{"compound": "TiSi2", "space_group": "Fddd", "system": "C54 structure, axes b < a < c, in compression along [001], other stresses relaxed", "method": "r2SCAN", "Ti-Si bond length (most elongated or least shortened bond) under a compressive strain of 0% [angstrom]": 2.740, "Ti-Si bond length (most elongated or least shortened bond) under a compressive strain of 0.8% [angstrom]": 2.745, "Ti-Si bond length (most elongated or least shortened bond) under a compressive strain of 2% [angstrom]": 2.754, "Ti-Si bond length (most elongated or least shortened bond) under a compressive strain of 4% [angstrom]": 2.770, "Ti-Si bond length (most elongated or least shortened bond) under a compressive strain of 6% [angstrom]": 2.793, "Ti-Si bond length (most elongated or least shortened bond) under a compressive strain of 8% [angstrom]": 2.817}